Computed values

Crystal  System  Method  Remark  Result
O vacancy with added 2 F near the interface of orthorhombic Hf0.5Zr0.5O2(100) on amorphous SiO2  offset 0.3 Å from interface no. 1 toward the interior of the orthorhombic Hf0.5Zr0.5O2  HSE06  one site in one model; not checked against measurements  energy released on binding 2 free F atoms at constant charge +1 8.47 eV; energy released on binding 2 free F atoms at constant charge 0 10.43 eV; binding energy (positive if bound) relative to 2 free F atoms (Fermi level at mid-gap of orthorhombic Hf0.5Zr0.5O2) 8.29 eV; binding energy (positive if bound) relative to 2 free F atoms (Fermi level at the CBM of orthorhombic Hf0.5Zr0.5O2) 9.37 eV
defect complex V_O + 2 F near the heterointerface of an amorphous HfO2 film on amorphous InGa3Zn2O8  depth in a-InGa3Zn2O8 = 6.3 Å, relative to interface 1  r2SCAN  one site in one model; a nearby site is lower; a lower state of another sort isn't counted; a lower structure may be missing; not checked against measurements  Eb relative to 2 free F atoms (positive if bound), EF at the VBM of a-InGa3Zn2O8 6.72 eV; energy required to remove 2 F as free atoms, with EF at the mid-gap of amorphous InGa3Zn2O8 8.43 eV
defect complex V_O + 2 F near the heterointerface of an amorphous HfO2 film on amorphous InGaZn4O7  depth in a-InGaZn4O7 = 6.7 Å, relative to interface 1  HSE06  one site in one model; a nearby site is lower; a lower state of another sort isn't counted; not checked against measurements  energy released on binding 2 free F atoms at constant charge 0 8.90 eV
an O vacancy with added 2 F near the interface of amorphous Al2O3 on amorphous InGaZnO4  2.0 Å into the amorphous Al2O3 from interface 1  HISS  one site in one model; not checked against measurements  energy released on binding 2 free F atoms at constant charge 0 10.70 eV
an O vacancy with added 2 F near the interface of amorphous SiO2 on amorphous InGaZnO4 (model 2)  5.7 Å into the amorphous SiO2 from interface 1  HISS  one site in one model; not checked against measurements  energy released on binding 2 free F atoms at constant charge 0 10.80 eV; Eb relative to 2 free F atoms (positive if bound), EF at the VBM of a-InGaZnO4 6.59 eV; energy required to remove 2 F as free atoms, with EF at the mid-gap of amorphous InGaZnO4 10.14 eV; total energy gain from adding 2 free F atoms, with the Fermi level at the bottom of the conduction band of amorphous InGaZnO4 10.80 eV
defect complex V_O + 2 F near the heterointerface of an amorphous Al2O3 film on amorphous In3GaZn2O8  depth in a-Al2O3 = 0.4 Å, relative to interface 1  HSE06  one site in one model; a lower structure may be missing; not checked against measurements  Eb relative to 2 free F atoms (positive if bound), EF at the VBM of a-In3GaZn2O8 3.34 eV; energy required to remove 2 F as free atoms, with EF at the mid-gap of amorphous In3GaZn2O8 5.60 eV; total energy gain from adding 2 free F atoms, with the Fermi level at the bottom of the conduction band of amorphous In3GaZn2O8 7.87 eV
N vacancy with added 2 F near the interface of Si3N4 on Si(001)  in the silicon, 0.1 Å away from interface 1  r2SCAN  one site in one model; not checked against measurements  energy released on binding 2 free F atoms at constant charge +1 11.52 eV; energy released on binding 2 free F atoms at constant charge 0 11.21 eV; energy released on binding 2 free F atoms at constant charge -1 10.74 eV; binding energy (positive if bound) relative to 2 free F atoms (Fermi level at the VBM of Si) 11.52 eV; binding energy (positive if bound) relative to 2 free F atoms (Fermi level at mid-gap of Si) 11.24 eV; binding energy (positive if bound) relative to 2 free F atoms (Fermi level at the CBM of Si) 11.01 eV
V_O with 2 added F near the m-HfO2(001)/a-SiO2 interface  0.2 Å inside the m-HfO2 layer, measured from interface 1  r2SCAN  one site in one model; includes a wider rearrangement of the stack; not checked against measurements  energy released on binding 2 free F atoms at constant charge 0 11.54 eV; energy released on binding 2 free F atoms at constant charge -1 11.41 eV; binding energy (positive if bound) relative to 2 free F atoms (Fermi level at the CBM of monoclinic HfO2) 11.59 eV